## La2YLuO6 [Pm, monoclinic], +3% axial strain along [100] at fixed cross-section
PBE results
ΔE vs. the undeformed cell: 5.264 meV/atom
longitudinal stress in uniaxial tension (+) or compression (−): 3.973 GPa

## Ni8GeSi7 [Cm], +0.8% biaxial strain in the (001) plane
PBEsol results
remark: doubtful
ΔE vs. the undeformed cell: 1.292 meV/atom

## MnFe2 [Fmmm, orthorhombic], (010) in-plane biaxial strain of +1.6%, no out-of-plane cell relaxation
PET-OMat-S (machine-learned potential) results
ΔE vs. the undeformed cell: 6.590 meV/atom
half-trace of the in-plane stress tensor (compression negative): 5.554 GPa

## Mg2AuAg [Fm-3m, cubic], (111) in-plane biaxial strain of +3%, no out-of-plane cell relaxation
LDA results
remark: doubtful
ΔE vs. the undeformed cell: 18.25 meV/atom

## barium triselenide [P-421m, tetragonal], +2.25% (001) biaxial strain
WC results
ΔE vs. the undeformed cell: 5.708 meV/atom
half-trace of the in-plane stress tensor (compression negative): 1.623 GPa

## VNiP [F-43m, cubic], [001]–[110] shear strain: +1.2%
SevenNet-l3i5 (machine-learned potential) results
ΔE vs. the undeformed cell: -0.069 meV/atom
shearing stress: -0.125 GPa

## TaVMoC2 [R3m], +3% uniaxial strain along [1-100]
PET-OMat-S (machine-learned potential) results
ΔE vs. the undeformed cell: 10.78 meV/atom
longitudinal stress in uniaxial tension (+) or compression (−): 9.818 GPa

## MgZnSn2O6 [R3, rhombohedral], +1.2% (0001) biaxial strain
PBE+D3(BJ) results
ΔE vs. the undeformed cell: 3.278 meV/atom
half-trace of the in-plane stress tensor (compression negative): 3.772 GPa

## InAlO3 [R32, rhombohedral], (11-20) in-plane biaxial strain of -2.25%, no out-of-plane cell relaxation
MACE-MPA-0 (machine-learned potential) results
ΔE vs. the undeformed cell: 14.98 meV/atom
half-trace of the in-plane stress tensor (compression negative): -10.40 GPa

## K2BaSi4 [Ima2, orthorhombic], +1.5% (001) biaxial strain
CHGNet 0.3.0 (machine-learned potential) results
remark: doubtful: it relaxed to a cell whose proportions differ from the given one's by over 8%
ΔE vs. the undeformed cell: 1.127 meV/atom
half-trace of the in-plane stress tensor (compression negative): 0.394 GPa

## ZrO2 [P42/nmc], -2.25% uniaxial strain along [110], other dimensions held
rigid-ion Morse (force field) results
remark: doubtful
ΔE vs. the undeformed cell: 12.18 meV/atom
longitudinal stress in uniaxial tension (+) or compression (−): -16.06 GPa

## SnGeSe4 [P21/c, monoclinic], +1.6% axial strain along [010] at fixed cross-section
PBEsol results
ΔE vs. the undeformed cell: 0.750 meV/atom
longitudinal stress in uniaxial tension (+) or compression (−): 0.697 GPa

## Mn2FeNi3 [Pmmm, orthorhombic], [010]–[100] shear strain: +6.75%
MEAM (force field) results
remark: doubtful: it relaxed to a cell whose proportions differ from the given one's by over 8%
ΔE vs. the undeformed cell: 13.64 meV/atom
shearing stress: 5.541 GPa

## CoFe [C2/m, monoclinic], uniaxial [010] strain of +1.5%
EAM (force field) results
ΔE vs. the undeformed cell: 1.360 meV/atom
longitudinal stress in uniaxial tension (+) or compression (−): 2.640 GPa

## Ga4Se3S [P3m1, trigonal], -2% (0001) biaxial strain
SevenNet-0+D3(BJ) (machine-learned potential) results
ΔE vs. the undeformed cell: 6.115 meV/atom
half-trace of the in-plane stress tensor (compression negative): -2.156 GPa

## InAl3AsBi3 [Cm, monoclinic], -1.2% (001) biaxial strain
MACE-MPA-0 (machine-learned potential) results
ΔE vs. the undeformed cell: 1.572 meV/atom
half-trace of the in-plane stress tensor (compression negative): -0.666 GPa

## WC [Fm-3m], -1% biaxial strain in the (110) plane
MACE-MPA-0 (machine-learned potential) results
ΔE vs. the undeformed cell: 2.825 meV/atom
half-trace of the in-plane stress tensor (compression negative): -4.540 GPa

## GeSi3O8 [C2/m], -2.4% biaxial strain in the (001) plane, other dimensions held
rigid-ion Morse (force field) results
ΔE vs. the undeformed cell: 24.76 meV/atom
half-trace of the in-plane stress tensor (compression negative): -20.21 GPa

## rock-salt BaTe [Fm-3m], +1.2% uniaxial strain along [001]
LDA results
ΔE vs. the undeformed cell: 1.290 meV/atom
longitudinal stress in uniaxial tension (+) or compression (−): 0.965 GPa

## Li2TaNbO6 [R3, rhombohedral], +1.5% (11-20) biaxial strain
PBE results
ΔE vs. the undeformed cell: 3.250 meV/atom
half-trace of the in-plane stress tensor (compression negative): 3.447 GPa

## Pt8GeSi7 [Cm, monoclinic], +0.5% (010) biaxial strain
PET-OMAD-S (machine-learned potential) results
ΔE vs. the undeformed cell: 0.430 meV/atom
half-trace of the in-plane stress tensor (compression negative): 0.934 GPa

## MgCdSTe [P3m1], +3% biaxial strain in the (0001) plane
PET-OMAD-S (machine-learned potential) results
ΔE vs. the undeformed cell: 10.57 meV/atom
half-trace of the in-plane stress tensor (compression negative): 1.909 GPa

## AlB2N3 [Cmc21, orthorhombic], [010]–[001] shear strain: +2.4%
PET-OMat-S (machine-learned potential) results
ΔE vs. the undeformed cell: 3.202 meV/atom
shearing stress: 5.792 GPa

## PtHgIn [P3m1], -3.6% biaxial strain in the (0001) plane
r²SCAN results
remark: doubtful
ΔE vs. the undeformed cell: 18.48 meV/atom